Simulation summary

With DFT (r2SCAN), we obtain for LiMgRhCl6 (P2/m) a calculated band gap of 1.98 eV.
Calculations on La2YCl9 (P6_3) with hybrid DFT (HSE06) yield a calculated band gap of 6.22 eV.